Compound  Space group  Case  Functional  Density of states within about 0.4 eV of the Fermi energy [states/eV per atom]
AgGa9In2  #123  neutral indium monovacancy (V_In), 24 atoms per supercell  r2SCAN meta-GGA  0.383